Computed values

[optB86b-vdW on r²SCAN geometries] Mo3Si (Pm-3n), Ti migration by the vacancy mechanism, on Mo's site, paired with a vacancy of Mo (remark: not checked against measurements; activation energies built on it missed their lab check): 3D migration barrier = 3.02 eV, highest saddle-point energy for solute jumps, relative to the most stable solute–vacancy pair = 2.89 eV
[DFT-r2SCAN] amorphous In-Ga oxide (In:Ga = 1:2), Ga atom (bonded to 4 O; 3.71 Å from the defect) at interstitial H (charge -1; as H on metal; nearest metals In at 1.9 Å, In at 2.0 Å, Ga at 3.2 Å, Ga at 3.2 Å and In at 3.5 Å) (remark: not checked against measurements; a learned potential made the glass; usually not the lowest form at this charge; includes a lasting rearrangement of the glass; without the cell's charged background, about 0.2 eV higher per unit of positive charge; with the core hole its sign may differ): initial-state Ga 1s binding energy relative to the average for gallium in the defect-free film = -0.04 eV, initial-state Ga 1s core-level shift (CLS) from the same atom's binding energy in the pristine structure = 0.02 eV
[BEEF-vdW + harmonic transition-state theory on rescaled rev-vdW-DF2 geometries and vibrations] N out-diffusion at the Ru(10-11) surface, the most weakly bound atom of an adsorbed layer of 4.5 N atoms/nm² (3 per cell), with the others left on the surface, from its most stable site up to 2.15 Å deep to that on the surface (remark: not checked against measurements; almost no barrier, so only a formal rate): lg(k/s⁻¹) at 200 °C = 13.0, lg(k/s⁻¹) at 300 °C = 13.0, lg(k/s⁻¹) at 400 °C = 12.9
[RPBE-D3//r²SCAN+rVV10] AlEt3 adsorbed on chlorinated monoclinic HfO2(-111), with 2.3 terminal Cl and 6.9 bridging Cl per nm², coverage 0.76 per nm², intact (remark: not checked against measurements; counts from the monomer, though the vapour can be largely dimers): electronic adsorption energy ΔE_ads, exothermic negative = -0.74 eV